Computed values

ZnO(0001) (wurtzite, hydroxylated, 5.6 bridging OH/nm²), Zn atom (in HOZn; bonded to O, and to 2 O of the surface) of the adsorbed product of the step O-ZnEt* + OH → O-Zn(OH)* + Et (earlier: ZnEt2 binds at O-H and loses Et as C2H6), surface coverage 0.92 nm⁻²
functional: HSE06 ΔSCF on r²SCAN+rVV10 geometries
remark: its lab check passed, but had no case like this; the slab has an unscreened polarization field; the slab's own field lowers the top's lines by roughly 0.2 eV against the substrate's; the product may have lower forms
Zn 2p3/2 relative binding energy (substrate line set to zero): 1.10 eV

VC (Fm-3m), in tension along [100], other stresses relaxed
functional: DFT (PBEsol)
remark: not checked against measurements; in r2SCAN an instability sets in before the peak
engineering tensile strain at peak stress: 17.5 %

amorphous HfO$_2$ film with TiN(001) top and bottom electrodes, Ti atom (bonded to 5 N at 2.03 to 2.12 Å and 1 O at 2.21 Å; bonded to the added O; 4.2 Å into the electrode from the electrode's outer plane) at O on N's site (4.2 Å into the electrode from the electrode's outer plane) in a stack
functional: DFT (r2SCAN)
remark: one small model of the interface; the stack has a lower, rebuilt form
ground-state net Bader charge on the titanium atom: 1.84 e

cubic BN (F-43m, no. 216), $\mathrm{C_{B}}$-$\mathrm{C_{B}}$ associate, +1 charge state, S = 1/2, symmetry close to Cs
functional: PBEsol on HSE06 geometries
combined contribution of all boron atoms to the net spin magnetisation: 0.20 electrons
combined contribution of all carbon atoms to the net spin magnetisation: 0.53 electrons
combined contribution of all nitrogen atoms to the net spin magnetisation: 0.27 electrons